Computed values

We ran r2SCAN+rVV10 on Cs1 Dy1 Ge1 I6 in P312, no. 149 and found that its average atomic basin volume of cesium from Bader analysis is 40.9 Å3, its average atomic basin volume of dysprosium from Bader analysis is 17.3 Å3, its average atomic basin volume of germanium from Bader analysis is 19.1 Å3 and its average atomic basin volume of iodine from Bader analysis is 52.4 Å3.
We ran r2SCAN+U on BiCrTiO6 in P42nm and found that its average atomic basin volume of bismuth from Bader analysis is 12.5 Å3, its average atomic basin volume of chromium from Bader analysis is 7.7 Å3, its average atomic basin volume of titanium from Bader analysis is 6.9 Å3 and its average atomic basin volume of oxygen from Bader analysis is 12.5 Å3.
When Ag1 Br6 Co2 in C2/c, no. 15 is calculated with r2SCAN+U+rVV10, the average atomic basin volume of silver from Bader analysis is 18.2 Å3, the average atomic basin volume of cobalt from Bader analysis is 14.0 Å3 and the average atomic basin volume of bromine from Bader analysis is 33.8 Å3.
When Cr1 Ga1 Ir1 Ti1 in F-43m, no. 216 is calculated with r²SCAN, the average atomic basin volume of titanium from Bader analysis is 9.4 Å3, the average atomic basin volume of chromium from Bader analysis is 12.0 Å3, the average atomic basin volume of iridium from Bader analysis is 22.3 Å3 and the average atomic basin volume of gallium from Bader analysis is 12.8 Å3.
We ran r²SCAN on Al2 Ca1 Cu2 in I4/mmm, no. 139 and found that its average atomic basin volume of calcium from Bader analysis is 13.8 Å3, its average atomic basin volume of copper from Bader analysis is 25.1 Å3 and its average atomic basin volume of aluminum from Bader analysis is 12.2 Å3.
We ran r²SCAN on armstrongite (CaZrSi6O15·2H2O) and found that its average atomic basin volume of calcium from Bader analysis is 12.0 Å3, its average atomic basin volume of zirconium from Bader analysis is 10.0 Å3, its average atomic basin volume of hydrogen from Bader analysis is 2.1 Å3, its average atomic basin volume of silicon from Bader analysis is 2.7 Å3 and its average atomic basin volume of oxygen from Bader analysis is 18.2 Å3.
We ran r²SCAN on La2 Ni1 P2 Pd1 in P-6m2, no. 187 and found that its average atomic basin volume of lanthanum from Bader analysis is 20.9 Å3, its average atomic basin volume of nickel from Bader analysis is 16.0 Å3, its average atomic basin volume of palladium from Bader analysis is 20.0 Å3 and its average atomic basin volume of phosphorus from Bader analysis is 21.8 Å3.
We ran r²SCAN on YPd7Zn5 in Imm2 and found that its average atomic basin volume of yttrium from Bader analysis is 14.8 Å3, its average atomic basin volume of palladium from Bader analysis is 17.8 Å3 and its average atomic basin volume of zinc from Bader analysis is 11.9 Å3.
When Cr2 O7 Tl2 in P-1, no. 2 is calculated with r²SCAN, the average atomic basin volume of thallium from Bader analysis is 27.5 Å3, the average atomic basin volume of chromium from Bader analysis is 7.3 Å3 and the average atomic basin volume of oxygen from Bader analysis is 16.4 Å3.
We ran r²SCAN on Mn16SiC4 in C2/m and found that its average atomic basin volume of manganese from Bader analysis is 11.4 Å3, its average atomic basin volume of silicon from Bader analysis is 15.5 Å3 and its average atomic basin volume of carbon from Bader analysis is 10.1 Å3.
We ran r2SCAN+rVV10 on Ca1 La2 N1 in P-3m1, no. 164 and found that its average atomic basin volume of calcium from Bader analysis is 32.6 Å3, its average atomic basin volume of lanthanum from Bader analysis is 31.2 Å3 and its average atomic basin volume of nitrogen from Bader analysis is 16.0 Å3.
When CuC3N3H4Cl in P-1 is calculated with r2SCAN+rVV10, the average atomic basin volume of copper from Bader analysis is 13.5 Å3, the average atomic basin volume of carbon from Bader analysis is 8.4 Å3, the average atomic basin volume of nitrogen from Bader analysis is 11.9 Å3, the average atomic basin volume of hydrogen from Bader analysis is 5.4 Å3 and the average atomic basin volume of chlorine from Bader analysis is 30.1 Å3.
We ran r2SCAN+rVV10 on Li2C2O2N8·4H2O in P-1, no. 2 and found that its average atomic basin volume of lithium from Bader analysis is 3.1 Å3, its average atomic basin volume of carbon from Bader analysis is 7.2 Å3, its average atomic basin volume of oxygen from Bader analysis is 16.3 Å3, its average atomic basin volume of nitrogen from Bader analysis is 11.7 Å3 and its average atomic basin volume of hydrogen from Bader analysis is 1.9 Å3.
When Hf1 Mn5 V4 in P4/mmm, no. 123 is calculated with r²SCAN, the average atomic basin volume of hafnium from Bader analysis is 16.7 Å3, the average atomic basin volume of vanadium from Bader analysis is 12.0 Å3 and the average atomic basin volume of manganese from Bader analysis is 15.6 Å3.
When Ba2LuCu3O7 in Pmmm is calculated with r²SCAN, the average atomic basin volume of barium from Bader analysis is 21.7 Å3, the average atomic basin volume of lutetium from Bader analysis is 11.4 Å3, the average atomic basin volume of copper from Bader analysis is 10.3 Å3 and the average atomic basin volume of oxygen from Bader analysis is 12.0 Å3.
When Ag5 Ba1 Sn2 in Immm, no. 71 is calculated with r²SCAN, the average atomic basin volume of barium from Bader analysis is 28.1 Å3, the average atomic basin volume of silver from Bader analysis is 22.4 Å3 and the average atomic basin volume of tin from Bader analysis is 25.6 Å3.
When Ga2 Rh1 Zn1 in Cmcm, no. 63 is calculated with r²SCAN, the average atomic basin volume of rhodium from Bader analysis is 18.0 Å3, the average atomic basin volume of zinc from Bader analysis is 13.2 Å3 and the average atomic basin volume of gallium from Bader analysis is 14.4 Å3.
When In1 Nb1 Pd4 in C2/m, no. 12 is calculated with r²SCAN, the average atomic basin volume of niobium from Bader analysis is 13.6 Å3, the average atomic basin volume of palladium from Bader analysis is 16.9 Å3 and the average atomic basin volume of indium from Bader analysis is 15.1 Å3.
We ran r2SCAN+rVV10 on Po3 Sc2 in C2/m, no. 12 and found that its average atomic basin volume of scandium from Bader analysis is 12.5 Å3 and its average atomic basin volume of polonium from Bader analysis is 44.8 Å3.
We ran r²SCAN on Y2MgCo2 in Immm and found that its average atomic basin volume of yttrium from Bader analysis is 17.6 Å3, its average atomic basin volume of magnesium from Bader analysis is 8.9 Å3 and its average atomic basin volume of cobalt from Bader analysis is 28.5 Å3.
When Ba3 Cr1 S5 in P6_3/mcm, no. 193 is calculated with r2SCAN+rVV10, the average atomic basin volume of barium from Bader analysis is 24.8 Å3, the average atomic basin volume of chromium from Bader analysis is 9.8 Å3 and the average atomic basin volume of sulfur from Bader analysis is 27.1 Å3.
We ran r²SCAN on MoPt6Zn in P4/mmm and found that its average atomic basin volume of molybdenum from Bader analysis is 12.0 Å3, its average atomic basin volume of platinum from Bader analysis is 16.3 Å3 and its average atomic basin volume of zinc from Bader analysis is 10.2 Å3.
We ran r2SCAN+rVV10 on La4 N2 S2 Se1 in C2/m, no. 12 and found that its average atomic basin volume of lanthanum from Bader analysis is 22.5 Å3, its average atomic basin volume of nitrogen from Bader analysis is 16.0 Å3, its average atomic basin volume of selenium from Bader analysis is 32.5 Å3 and its average atomic basin volume of sulfur from Bader analysis is 34.6 Å3.
We ran r²SCAN on Al3 Ga8 Mg3 in Immm, no. 71 and found that its average atomic basin volume of magnesium from Bader analysis is 7.3 Å3, its average atomic basin volume of gallium from Bader analysis is 23.2 Å3 and its average atomic basin volume of aluminum from Bader analysis is 15.1 Å3.